orthorhombic perovskite CaCsI3 was studied in r²SCAN+rVV10, where its m_e* along b equals 0.58 m_e, its effective electron mass in the a direction equals 1.1 m_e and its electron mass parallel to the c-axis equals 1.1 m_e.
CoTh6Cl15 (Im-3m) was studied in r²SCAN+rVV10, where its V/N equals 31.1 Å3/atom.
orthorhombic Sb2S3 was studied in r²SCAN+rVV10, where its electron band mass equals 0.45 m_e.
Within r2SCAN, Ca2SrB18 (No. 123) is found to have a Sr 4d partial density of states at the Fermi level per eV per Sr atom of 0.022, a Ca 3d partial density of states at the Fermi level per eV per Ca atom of 0.021 and a B 2p partial density of states at the Fermi level per eV per B atom of 0.011.